Simulation summary

adsorbed MoCl4 on Si-terminated tetragonal MoSi2(112) by rev-vdW-DF2 → shortest Mo–Si bond length between adsorbate and surface 2.43 Å, shortest Mo-Mo bond length at the adsorbate/surface interface 3.08 Å, shortest Cl–Si bond length between adsorbate and surface 2.23 Å, d_max(Mo-Cl) within the adsorbate 2.62 Å
surface-bound MoOBr2 on silicon-terminated Mo5Si3(110) by rev-vdW-DF2 → shortest Mo–Si bond length between adsorbate and surface 2.44 Å, shortest Mo-Mo bond length at the adsorbate/surface interface 2.83 Å, shortest Br–Mo bond length between adsorbate and surface 2.64 Å, shortest O–Si bond length between adsorbate and surface 1.68 Å, d_max(Mo-Br) within the adsorbate 2.83 Å, Mo–O bond length in the adsorbate 1.97 Å